Simulation summary

[SevenNet-0 (machine-learned potential)] cubic Hg2Zn2OF6 (space group No. 227), neutral antisite Hg on the Zn sublattice (HgZn), 44-site supercell, all Δμ = 0 relative to the elemental phases: formation energy E_f = 3.28 eV
[PET-MAD-S 1.6 (machine-learned potential)] hexagonal ScTi3 (space group No. 194), neutral interstitial Ti (Ti_i), 24-atom supercell, Ti-rich conditions: formation energy E_f = 2.12 eV
[HSE12] orthorhombic BeZnTe2(010) (space group No. 33), d_slab = 4.1 Å: electron affinity χ = 2.68 eV
[HISS] orthorhombic MnPt3O6 (space group No. 65), neutral Pt vacancy (VPt) (6-fold site), 30-atom supercell (remark: not the ground state; doubtful: the result may have an error that comes from the set-up or the analysis): largest on-site spin moment = 3.887 Bohr magnetons
[rMS-RPBEl] triclinic La6SnP2Se3 (space group No. 2), neutral interstitial Se (Se_i), 36-site supercell, all Δμ = 0 relative to the elemental phases (remark: doubtful: it includes the strain energy of another functional's geometry): formation energy E_f = 0.17 eV
[r2SCAN] tetragonal Ti11PbAu4 (space group No. 141), two widely spaced dopants: shortest Pb–Pb distance = 5.738 Å
[HSE06] monoclinic Li2In2STe3 (space group No. 5), substitutional Ge impurity at the In site (GeIn), 1 out of 8: calculated largest spacing between adjacent energy levels near the Fermi level = 1.057 eV, calculated energy separation between the highest filled and lowest empty states = 0.000 eV
[optB86b-vdW] monoclinic MoRu6(100) (space group No. 12), d_slab = 8.4 Å: near-Fermi-level density of states (DOS, window half-width ≈ 0.2 eV) = 1.133 states/eV per atom
[PET-OMat-S (machine-learned potential)] monoclinic Ta3NbC5 (space group No. 8): volume per atom = 12.2 Å3/atom
[r²SCAN+rVV10] Ta2Co3Sn (space group P63/mmc): volume per atom = 13.9 Å3/atom
[PBEsol] tetragonal Cr3Mn4 (space group No. 139): minimum optical phonon frequency ω_min at the Γ point (imaginary modes negative) = -53.54 cm⁻¹
[PBEsol] cubic Cu3AsS4 (space group No. 215), substitutional Mn impurity at the Cu site (MnCu), 1 out of 12: near-Fermi-level density of states (DOS, window half-width ≈ 0.4 eV) = 0.390 states/eV per atom, spin polarisation near the Fermi level = 15.85 %, total magnetic moment per cell = 2.416 Bohr magnetons, largest on-site spin moment = 2.358 Bohr magnetons
[HSE06] orthorhombic Sr2IrAuIn4 (space group No. 38), neutral In vacancy (VIn) (12-fold site), 32-atom supercell: near-Fermi-level density of states (DOS, window half-width ≈ 0.4 eV) = 0.416 states/eV per atom
[PBEsol] Cs3KNa4Se2Te2 (space group I4mm): direction-averaged hole mass m_h (harmonic mean) = 0.983 mₑ, shear modulus (VRH average) = 9.05 GPa, isotropic Young's modulus in the Voigt–Reuss–Hill (VRH) scheme = 23.25 GPa, highest phonon frequency at q = 0 for the cell used in the calculation = 200.1 cm⁻¹, formation energy referenced to the P4mm phases of K2Na2SeTe and Cs2Na2SeTe = 4.080 meV atom⁻¹, Poisson's ratio ν_H in the Hill approximation = 0.285
[PBEsol] In2AlGaSe4 (space group P1): compression modulus = 23 GPa
[rev-vdW-DF2] trigonal LaZrPd2Sb2(10-10) (space group No. 164), d_slab = 7.9 Å: calculated electronic band gap = 0.00 eV
[AM05+U] cubic Ba2ZrGeO6 (space group No. 225), neutral Cu interstitial (Cu_i), 40-atom supercell: calculated largest spacing between adjacent energy levels near the Fermi level = 3.020 eV, calculated energy separation between the highest filled and lowest empty states = 0.000 eV
[N12] rhombohedral Na2TiTeO6 (space group No. 148): calculated electronic band gap = 1.96 eV
[BEEF-vdW] tetragonal GaAl3As4 (space group No. 121): calculated largest spacing between adjacent energy levels near the Fermi level = 1.339 eV, calculated energy separation between the highest filled and lowest empty states = 1.339 eV [measured: Ga0.25Al0.75As (alloy, F-43m): band gap 2.0 eV (300 K, indirect, Schottky barrier photoresponse)]
[PET-OMat-S+D3(BJ) (machine-learned potential)] Li4SrAs2 (space group R-3m), Bi substituting for As, 1 in 14: ΔE_sub = 1.05 eV
[HSE06] tetragonal YSc4Ir5(101) (space group No. 123), d_slab = 9.5 Å: calculated electronic band gap = 0.00 eV
[rMS-RPBEl] rhombohedral BiGaSnTe (space group No. 160), neutral antisite Bi on the Ga sublattice (BiGa), 28-atom supercell: near-Fermi-level density of states (DOS, window half-width ≈ 0.4 eV) = 0.112 states/eV per atom
[HSE06+D3(BJ)] 1T-TiSe2 (space group P-3m1): near-Fermi-level density of states (DOS, window half-width ≈ 0.4 eV) = 0.173 states/eV per atom
[HSE12s] monoclinic NiV2Se6 (space group No. 12): near-Fermi-level density of states (DOS, window half-width ≈ 0.4 eV) = 0.153 states/eV per atom